Compound; Case; Theory; Remark; Result
amorphous In-Ga-Zn-O (In:Ga:Zn = 3:2:1); In atom (bonded to 6 O at 2.03 to 2.62 Å), pristine, quenched model 6; DFT (r2SCAN); "such values missed their lab check, which had only other elements; a learned potential made the glass; the sign means little, as η is near 1"; "quadrupole coupling constant C_Q of ¹¹⁵In -287 MHz; asymmetry parameter of the nuclear quadrupole interaction 0.98"
amorphous indium gallium oxide with an atomic In:Ga ratio of 1:2; "In atom (bonded to 6 O; 3.83 Å from the defect) at interstitial H (charge -1; as H on metal; nearest metals In at 1.7 Å, In at 2.3 Å, Ga at 3.0 Å, In at 3.1 Å and Ga at 3.1 Å)"; HSE06 on r²SCAN geometries; "such values missed their lab check, which had only other elements; a learned potential made the glass; usually not the lowest form at this charge"; quadrupole coupling constant C_Q of ¹¹⁵In -267 MHz